Simulation summary

TiSi$_{2}$ (titanium disilicide) (Fddd), free-standing wire, 1.28 nm across and running along [001],, a < b < c setting, 78 atoms per wire unit cell, composition Ti$_{26}$Si$_{52}$ / r²SCAN (remark: partly reconstructed from the ideal cut; magnetic here, unlike the bulk, perhaps spuriously) / mean change in bond length on relaxing from the ideal cut: -0.1 % / largest distance between nuclei across the wire: 12.4 Å
amorphous Ga-Zn oxide (Ga:Zn = 2:1), O atom (bonded to 3 Ga; 2.74 Å from the defect) at an O vacancy (charge +2; the missing O was bonded to 3 Ga; nearest metals Ga at 2.3 Å, Ga at 2.4 Å, Ga at 2.7 Å, Zn at 2.9 Å and Ga at 3.1 Å) / LAK on r²SCAN geometries (remark: such values missed their lab check; a learned potential made the glass; includes a lasting rearrangement of the glass) / quadrupole coupling C_Q of ¹⁷O: 5.36 MHz
interstitial O at the interfaces of SiO$_{2}$ on both polar surfaces of Al$_{0.25}$Ga$_{0.75}$N, 0.3 Å into the amorphous SiO2 from interface 2, the N face, (000-1), of Al0.25Ga0.75N against SiO2, bonded to 1 Ga + 1 O + 1 Si at charge +2, bonded to 1 Ga + 1 Si at charge -2 / TASK (remark: one site in one model; one charge is only metastable; the defect moves or rebonds away from this site; the same calculation in HSE06 missed its lab check) / transition level above valence band of Al0.25Ga0.75N (+2/+1): -1.34 eV / transition level above valence band of Al0.25Ga0.75N (+1/0): -0.44 eV
a-In-Ga-Sn-O (In:Ga:Sn = 4:1:1) containing an H_i defect, E$_{F}$ at the CBM, referenced to ½H$_{2}$ / HSE (remark: a learned potential made the glass; not checked against measurements; some of its traps are shallow in r2SCAN, and may ionise in a larger cell) / standard deviation over sites of the formation energy (charge -1): 0.62 eV